Experimentally, CoSi2 on SiC has a Schottky barrier for electrons of 1.05 eV (n-type, lightly doped) and a Schottky barrier for holes of 1.9 eV (p-type, lightly doped). We ran r²SCAN with HSE06 band edges on the 3C-SiC(100)/CoSi2 interface (remark: this method failed its lab check) and found that its electron barrier is 0.57 eV and its hole barrier is 1.66 eV.

We ran r²SCAN with HSE06 band edges on the GaAs(100)/Hf5Sn3 interface (remark: this method failed its lab check) and found that its electron barrier is 0.65 eV and its hole barrier is 0.57 eV.

We ran r²SCAN+rVV10 with HSE06 band edges on a NdSe(100) contact on InSe(0001) (P-6m2) (remark: this method failed a lab check: a barrier's change between two metals on one substrate; 4f levels left out) and found that its electron barrier is 0.36 eV and its hole barrier is 0.74 eV.

We ran r²SCAN+rVV10 with HSE06 band edges on a Co2Al9(101) contact on MoSe2(0001) (remark: this method failed a lab check: a barrier's change between two metals on one substrate) and found that its electron barrier is 0.38 eV and its hole barrier is 1.02 eV.